Simulation summary

Compound & Space group & Case & Functional & Remark & Result \\
\hline
Ti(0001) (clean surface) & - & O atom (in C3H7O; bonded to C, and to 3 Ti of the surface) of reacted iPrOH (split into C3H7O (on Ti) and H (on Ti)), surface coverage 0.84 nm⁻² & PBEsol ΔSCF on r2SCAN+rVV10 geometries & its lab check passed, but had no case like this; other products may be lower & O 1s core-level binding energy relative to E$_F$ (calibrated against one experimental peak) 532.35 eV \\
β-Ga2O3 & C2/m & In on Ga's site next to Mg on Ga's site, charge -1, on the Ga site with 6 O at 1.94 to 2.07 Å & r2SCAN meta-GGA & - & q$_{Bader}$(O) for one atom 3.2 Å from the defect center -1.34 e; mean QTAIM charge q(O) of 2 atoms 3.3 Å from the centre of the defect -1.33 e; q$_{Bader}$(O) for one atom 3.4 Å from the defect center -1.30 e; q$_{Bader}$(Ga) for one atom 4.0 Å from the defect center 1.99 e; q$_{Bader}$(Ga) for one atom 4.1 Å from the defect center 2.00 e \\
hexagonal GaN & - & Sn$_{Ga}$-N$_{i}$ pair, charge 0, C1 but nearly Cs symmetry, local vibrational mode: the 4th highest of 4, in a phonon gap & r2SCAN meta-GGA & - & KE(defect N)/KE(mode) 0.37; normalised kinetic energy distribution (KED) weight in the mode for a neighbouring N atom 1.57 Å away from the defect's N 0.34; squared amplitude of the normalized mass-weighted eigenvector on a Ga atom 1.83 Å from the defect N 0.07; squared amplitude of the normalized mass-weighted eigenvector on a Ga atom 2.01 Å from the defect N 0.05; inclination to the c axis of the motion of the nitrogen atom in the defect 35 degrees \\
beta-Si$_3$N$_4$ & - & Hf$_{Si}$-V$_{N}$ pair, charge -2, spin 1/2, on the N site with 3 Si at a mean 1.74 Å, about Cs symmetry, nucleus: Si with 4 N at 1.68 to 1.76 Å, 3.06 Å from the atom with the most spin & PBEsol on HSE06 geometries & the isotropic part lacks core polarization & ²⁹Si isotropic hf coupling (A$_{xx}$ + A$_{yy}$ + A$_{zz}$)/3 -9.22 MHz; b(²⁹Si) (A∥ = a + 2b) -3.23 MHz \\
zircon-type ZrSiO$_4$ & - & P$_{i}$ & r2SCAN with HSE06 band edges & a lower state may be missing; the host's gap may be too narrow & transition level ε(+1/−1) measured from the VBM 3.91 eV; transition level ε(+1/−1) measured down from the CBM 2.54 eV; transition level ε(−1/−3) measured from the VBM 5.08 eV; transition level ε(−1/−3) measured down from the CBM 1.37 eV \\
tetragonal ordered AlSb$_{0.5}$As$_{0.5}$ & P-4m2 & C$_{Sb}$, ordered alloy & DD-RSH-CAM + a hydrogenic model with r2SCAN's band mass & spin-orbit coupling matters here, and is left out; this method missed its lab check & acceptor ionization energy (0/−1) 0.05 eV; transition level ε(0/−1) measured down from the CBM 1.38 eV \\
third TS in the aqueous-phase acid hydrolysis of the Si-N bond of SiF3-NHSi(OH)3 (a cluster model of silicon nitride) with H3O⁺ & - & 3 further explicit waters, etchant at 1 mol/L, associative path; at this point: H transfer & B3LYP-D4/C-PCM & - & Si–N(leaving group) distance 1.794 Å; magnitude of the unstable-mode frequency 598 cm⁻¹ \\
amorphous In-Ga-Zn oxide (In:Ga:Zn = 3:1:1) & - & O atom (bonded to 3 In and 1 Zn; 3.80 Å from the defect) at an O vacancy (charge 0; the missing O was bonded to 2 In and 2 Zn; nearest metals Zn at 1.6 Å, Zn at 1.8 Å, In at 1.8 Å, In at 2.5 Å and Zn at 3.7 Å) & r2SCAN meta-GGA & such values missed their lab check; a learned potential made the glass & C_Q(¹⁷O) -1.54 MHz; EFG asymmetry parameter η 0.47 \\
Al diffusion along the Σ13 (431)[-111] symmetric tilt grain boundary in fcc Cu & - & - & r2SCAN meta-GGA & this method missed its lab check & substitutional Al energy relative to the most stable Al site there 0.00 eV; relative energy of the substitutional Al–vacancy pair on Cu sites, referenced to the most stable Al state there 0.15 eV; energy of the Al interstitial/interstitialcy relative to the lowest-energy Al configuration there 0.16 eV \\
the reaction SiHCl3* → SiHCl2* + Cl* on Ru/Si-terminated CsCl-type RuSi(110) precovered with 7.2 Cl per nm² & - & 0.97 nm² cell & optB88-vdW//rev-vdW-DF2 & not checked against measurements; the layer rearranges into a higher form than its reference, and a lower one may exist; an adsorbed state may be short-lived & ΔE of reaction with adsorbates at infinite separation 0.44 eV \\
supported Re_6 cluster on a single layer of MoTe$_2$ & - & lowest-energy geometry found, no chemical reaction with the support & r2SCAN+rVV10 & this method missed its lab check; an atom lies within the surface; includes the cost of raising sunken adatoms to the surface; rests on an intact structure that is metastable against reacting with the surface & average adatom–adatom binding energy per atom of the cluster, isolated-adatom reference (positive = attractive) -0.01 eV \\
Mo(110) (clean surface) & - & reacted SiI4 (split into Si (on Mo) and 4 × I (on Mo)), surface coverage 0.89 nm⁻² & r2SCAN on r2SCAN+rVV10 geometries & other products may be lower & work function (WF) of the surface with the adsorbed species 4.12 eV \\
polar orthorhombic (Pca21) HfO2 with K on 6.25% of the cation sites and compensating vacancies on 4.69% of the O sites & - & stress-free, one quasi-random Hf30K2O61 cell & r2SCAN+rVV10 & the polar phase is strongly distorted & average transverse effective charge Z*$_T$ of K 1.21 e; average transverse effective charge Z*$_T$ of Hf 5.12 e; average transverse effective charge Z*$_T$ of O -2.56 e \\
bare (100) face of MgO & - & F atom (bonded to Cl, and to Mg of the surface; one of 2 alike) of intact adsorbed ClF3, surface coverage 0.71 nm⁻² & r2SCAN on r2SCAN+rVV10 geometries & at best metastable, as a reacted form is lower & ground-state Bader charge of F -0.56 e \\
α-quartz GeO2 & P3121 & F on O's site next to Hf on Ge's site, charge +1, atom: O with 1 Ge at 1.74 Å and 1 Hf at 1.89 Å, 1.9 Å from the defect & HSE06 ΔSCF on r2SCAN geometries & such values missed their lab check & ΔBE(O 1s) vs. defect-free bulk -0.02 eV \\
V-doped SiGe (F-43m, 3.7×10²⁰ cm⁻³, 1.56% of Ge sites substituted) & - & ordered alloy phase, periodic dopants in the neutral charge state, undoped r2SCAN lattice vectors, spin-orbit effects omitted & r2SCAN meta-GGA & not checked against measurements & VBM position above E$_F$ 0.145 eV; distance of the Fermi level below the bottom of the conduction band 0.981 eV \\
Ta4N5 & I4/m & Os on Ta's site & optB86b-vdW on r2SCAN geometries & not checked against measurements & dissolution energy of Os with elemental bulk Os and Ta as reference states 4.68 eV \\
HBr* → Br* + H* on Si-terminated tetragonal WSi$_2$(112) with 6.4 Br/nm² precoverage & - & slab area 1.24 × 10⁻¹⁴ cm² per cell & harmonic transition-state theory on RPBE//rev-vdW-DF2 & the layer has a lower arrangement that the search missed; the surface itself rearranges & log10 of the reactive sticking probability at 300 °C, assuming no blocking by the layer -11.1 \\
orthorhombic ordered Mg$_{0.5}$Zn$_{0.5}$O & Pmc2$_1$ & Nb$_{Zn}$, ordered alloy & r2SCAN meta-GGA & - & shortest Nb–O bond length, q = +3 1.87 Å; off-center displacement of Nb (charge state +3) 0.08 Å; shortest Nb–O bond length, q = +2 1.92 Å; off-center displacement of Nb (charge state +2) 0.22 Å; shortest Nb–O bond length, q = +1 2.02 Å; off-center displacement of Nb (charge state +1) 0.31 Å \\
one additional O atom incorporated in an amorphous VN matrix & - & begun with parallel moments, in one cell, at the highest saddle of the easiest endless path, with nearby atoms V 1.85, V 1.94, V 1.98, V 2.13, V 2.17 Å away, without zero-point energy & RPBE on rescaled PBEsol geometries & not checked against measurements; a most stable site has a host atom moved to another place, and a lower one may have been missed; for H in metallic glasses such barriers are mostly above the measured ones; a learned potential made the glass & E$_a$,diff 3.09 eV \\
CuCl(110) surface & - & ligand transfer Cl* + Hhfac → hfac* + HCl, which hands hfac to a top Cu atom (originally bonded to 3 Cl), periodic surface cell, 1.60 nm² in area & rev-vdW-DF2//r2SCAN+rVV10 & r2SCAN+rVV10 missed its lab check on barriers; a lower path may exist; no saddle was found; the product has a lower form; the whole slab distorted, so it may not be the real surface & E(TS) − E(adsorbed state) 1.60 eV; E$_a$,overall (largest rise from any state to a later one, incl. desorption) 1.60 eV \\
wurtzite ZnO & - & S$_{O}$-S$_{O}$ pair, charge +1, spin 1/2, about Cs symmetry, nucleus: Zn with 3 O at 1.94 to 1.95 Å and 1 S at 2.28 Å, 2.28 Å from the atom with the most spin, mean of 2 alike & DD-PBE0 on HSE06 geometries & this charge is never the stable one; the isotropic part lacks core polarization & ⁶⁷Zn isotropic hyperfine interaction A$_{iso}$ -6.36 MHz; b(⁶⁷Zn) (hyperfine convention A∥ = a + 2b) -0.58 MHz \\
rutile SnO2 & P42/mnm & Ru on Sn's site, charge 0, spin 1, about D2h symmetry, nucleus: Sn with 6 O at 2.05 to 2.10 Å, 3.7 Å from the atom with the most spin, mean of 4 alike & r2SCAN on HSE06 geometries & the isotropic part lacks core polarization & a$_{iso}$(¹¹⁹Sn) -27.1 MHz; axial component b of the tin-119 hyperfine tensor (A∥ = A$_{iso}$ + 2b) -2.14 MHz \\
CH$_3$CH$_2$I* → CH$_2$CH$_2$I* + H* on Rh(111) precovered with 5.0 I/nm² & - & slab area 1.01 × 10⁻¹⁴ cm² per cell & optB88-vdW//rev-vdW-DF2 & the same calculation in rev-vdW-DF2 missed its lab check on clean surfaces' barriers & reaction barrier measured from the adsorbed reactant 1.22 eV; saddle-point energy with respect to the gaseous reactant 0.60 eV; transition-state destabilisation relative to the clean surface, both energies referenced to the gas (positive = less stable) 1.72 eV \\